crystal; system; theory; remark; gallium-69 hyperfine parameter along the principal axis of weakest coupling [MHz]; intermediate-magnitude principal value of the ⁶⁹Ga hyperfine tensor [MHz]; ⁶⁹Ga principal hyperfine coupling constant (largest in magnitude) [MHz]
gallium nitride GaN; S_N-Fe_Ga, charge 0, spin 2, about Cs symmetry, nucleus: Ga with 4 N at 1.91 to 1.97 Å, 3.15 Å from the atom with the most spin, mean of 2 alike; HSE06 hybrid DFT; the isotropic part lacks core polarization; 13.2; 14.0; 16.3